First-principles data

According to r²SCAN, an In atom (bonded to 4 O and 1 H; to 6 O without the defect; 2.01 Å from the defect) at an O vacancy holding two H (charge 0; as two H on metals; the missing O was bonded to 3 In and 1 Zn; nearest metals Zn at 1.9 Å, In at 2.2 Å, In at 2.2 Å, In at 2.3 Å and Zn at 3.0 Å) in amorphous form of InGaZnO4 (remark: not checked against measurements; a learned potential made the glass; with the core hole its sign may differ) has an In 1s binding energy shift without final-state effects, relative to the In average in the defect-free film of 0.28 eV and an In 1s BE shift (initial state only, same atom, defective minus pristine) of 0.25 eV.

According to r²SCAN, an In atom (bonded to 5 O; 3.26 Å from the defect) at an O vacancy holding two H (charge 0; as two H on metals; the missing O was bonded to 3 In; nearest metals In at 1.9 Å, In at 2.1 Å, In at 2.1 Å, In at 3.7 Å and In at 3.7 Å) in amorphous In-Ga oxide (In:Ga = 3:1) (remark: not checked against measurements; a learned potential made the glass; with the core hole its sign may differ) has an In 1s binding energy shift without final-state effects, relative to the In average in the defect-free film of 0.15 eV and an In 1s BE shift (initial state only, same atom, defective minus pristine) of 0.12 eV.

At the r²SCAN level, an In atom (neighbours O at 2.01, 2.04, 2.09 and 2.10 Å; nearest metal In at 3.16 Å; 2.5 Å from the defect) at interstitial H (charge +1; as a hydroxyl; nearest metals In at 2.5 Å, In at 2.7 Å, In at 2.8 Å, In at 2.8 Å and In at 2.9 Å) in amorphous ternary oxide containing indium and zinc in a mole ratio of 5 to 1 (remark: not checked against measurements; a learned potential made the glass; without the cell's charged background, about 0.2 eV higher per unit of positive charge; with the core hole its sign may differ) shows an In 1s binding energy shift without final-state effects, relative to the In average in the defect-free film of 0.14 eV and an In 1s BE shift (initial state only, same atom, defective minus pristine) of 0.32 eV.

At the r²SCAN level, an In atom (bonded to 4 O; to 6 O without the defect; 3.24 Å from the defect) at interstitial H (charge -1; as a hydroxyl; nearest metals Ga at 2.5 Å, Ga at 2.6 Å, In at 2.7 Å, In at 2.7 Å and In at 2.8 Å) in amorphous 2:1:1 indium-gallium-zinc oxide (remark: not checked against measurements; a learned potential made the glass; metals trap two of the electrons, and in HSE06 such forms are almost never as stable as charge +1; includes a lasting rearrangement of the glass; without the cell's charged background, about 0.2 eV higher per unit of positive charge; with the core hole its sign may differ) shows an In 1s binding energy shift without final-state effects, relative to the In average in the defect-free film of 0.94 eV and an In 1s BE shift (initial state only, same atom, defective minus pristine) of 0.56 eV.

At the r²SCAN level, an In atom (bonded to 5 O; 2.84 Å from the defect) at an O vacancy (charge +2; the missing O was bonded to 3 Ga; nearest metals Ga at 1.8 Å, Ga at 2.1 Å, Ga at 2.3 Å, In at 2.8 Å and Ga at 3.3 Å) in amorphous 1:4:1 indium-gallium-zinc oxide (remark: not checked against measurements; a learned potential made the glass; includes a lasting rearrangement of the glass; without the cell's charged background, about 0.2 eV higher per unit of positive charge; with the core hole its sign may differ) shows an In 1s binding energy shift without final-state effects, relative to the In average in the defect-free film of 0.28 eV and an In 1s BE shift (initial state only, same atom, defective minus pristine) of 0.58 eV.

According to r²SCAN, an In atom (neighbours O at 2.03, 2.12, 2.26 and 2.27 Å; H at 1.74 Å; nearest metal In at 3.15 Å; 1.74 Å from the defect) at an O vacancy holding two H (charge 0; as two H on metals; the missing O was bonded to 4 In; nearest metals In at 2.1 Å, In at 2.4 Å, In at 2.7 Å, In at 2.8 Å and In at 3.5 Å) in amorphous form of In2O3 (remark: not checked against measurements; a learned potential made the glass; includes a lasting rearrangement of the glass; with the core hole its sign may differ) has an In 1s binding energy shift without final-state effects, relative to the In average in the defect-free film of 0.48 eV and an In 1s BE shift (initial state only, same atom, defective minus pristine) of -0.05 eV.

At the r²SCAN level, an In atom (bonded to 5 O; 2.76 Å from the defect) at interstitial H (charge +1; as a hydroxyl; nearest metals In at 2.5 Å, Zn at 2.6 Å, In at 2.8 Å, In at 2.8 Å and Zn at 2.8 Å) in amorphous In-Ga-Zn oxide (In:Ga:Zn = 3:1:1) (remark: not checked against measurements; a learned potential made the glass; includes a lasting rearrangement of the glass; without the cell's charged background, about 0.2 eV higher per unit of positive charge; with the core hole its sign may differ) shows an In 1s binding energy shift without final-state effects, relative to the In average in the defect-free film of -0.12 eV and an In 1s BE shift (initial state only, same atom, defective minus pristine) of -0.09 eV.

At the r²SCAN level, an In atom (bonded to 5 O and 1 H; to 5 O without the defect; 1.91 Å from the defect) at interstitial H (charge -1; as H on metal; nearest metals Zn at 1.8 Å, In at 1.9 Å, Ga at 2.7 Å, In at 3.2 Å and Ga at 3.2 Å) in amorphous 1:3:2 indium-gallium-zinc oxide (remark: not checked against measurements; a learned potential made the glass; usually not the lowest form at this charge; without the cell's charged background, about 0.2 eV higher per unit of positive charge; with the core hole its sign may differ) shows an In 1s binding energy shift without final-state effects, relative to the In average in the defect-free film of -0.13 eV and an In 1s BE shift (initial state only, same atom, defective minus pristine) of -0.42 eV.

At the r²SCAN level, an In atom (neighbours O at 2.04, 2.07, 2.11, 2.17 and 2.56 Å; nearest metal Ga at 3.22 Å; 2.47 Å from the defect) at an O vacancy (charge +2; the missing O was bonded to 3 In; nearest metals In at 2.1 Å, In at 2.4 Å, In at 2.5 Å, Ga at 3.1 Å and Zn at 3.5 Å) in amorphous 5:1:3 indium-gallium-zinc oxide (remark: not checked against measurements; a learned potential made the glass; without the cell's charged background, about 0.2 eV higher per unit of positive charge; with the core hole its sign may differ) shows an In 1s binding energy shift without final-state effects, relative to the In average in the defect-free film of 0.37 eV and an In 1s BE shift (initial state only, same atom, defective minus pristine) of 0.89 eV.

At the r²SCAN level, an In atom (bonded to 5 O; 3.90 Å from the defect) at interstitial H (charge +1; as a hydroxyl; nearest metals Zn at 2.5 Å, Zn at 2.6 Å, In at 2.7 Å, In at 2.8 Å and Ga at 2.9 Å) in amorphous In-Ga-Zn oxide (In:Ga:Zn = 1:1:2) (remark: not checked against measurements; a learned potential made the glass; includes a lasting rearrangement of the glass; without the cell's charged background, about 0.2 eV higher per unit of positive charge; with the core hole its sign may differ) shows an In 1s binding energy shift without final-state effects, relative to the In average in the defect-free film of 0.04 eV and an In 1s BE shift (initial state only, same atom, defective minus pristine) of 0.15 eV.

At the r²SCAN level, an In atom (bonded to 6 O; 3.56 Å from the defect) at an O vacancy holding one H (charge +1; as H on metal; the missing O was bonded to 2 In, 1 Ga and 1 Zn; nearest metals Zn at 2.0 Å, In at 2.1 Å, Ga at 2.3 Å, In at 2.5 Å and Zn at 3.2 Å) in amorphous In-Ga-Zn oxide (In:Ga:Zn = 3:1:2) (remark: not checked against measurements; a learned potential made the glass; without the cell's charged background, about 0.2 eV higher per unit of positive charge; with the core hole its sign may differ) shows an In 1s binding energy shift without final-state effects, relative to the In average in the defect-free film of 0.11 eV and an In 1s BE shift (initial state only, same atom, defective minus pristine) of -0.01 eV.

According to r²SCAN, an In atom (bonded to 6 O; 3.43 Å from the defect) at an O vacancy (charge +2; the missing O was bonded to 3 In; nearest metals In at 1.9 Å, In at 2.1 Å, In at 2.6 Å, Zn at 2.9 Å and Zn at 3.3 Å) in amorphous ternary oxide containing indium and zinc in a mole ratio of 1 to 1 (remark: not checked against measurements; a learned potential made the glass; without the cell's charged background, about 0.2 eV higher per unit of positive charge; with the core hole its sign may differ) has an In 1s binding energy shift without final-state effects, relative to the In average in the defect-free film of 0.01 eV and an In 1s BE shift (initial state only, same atom, defective minus pristine) of 0.28 eV.